Computed values

Q: What does r²SCAN+rVV10+SOC give for the (101) surface of Pd2AgCu3 [P4/mmm] (8.5 Å film)?
A: The electron work function is 4.5 eV.

Q: What does HISS give for the (10-11) surface of Pt2PdIn4 [R-3m] (10.8 Å film)?
A: The electron work function is 4.1 eV.

Task: estimate the r²SCAN+D3(BJ)-ATM result for RbKC2 [Pnma].
Answer: effective mass of electrons 1.17 mₑ

Q: What does PBEsol+DMFT give for K2AgCoH6 [P-3m1]?
A: The max. long-lived d moment (PM state) is 0.000 μ_B and the largest instantaneous d-shell moment m_inst is 1.174 μ_B.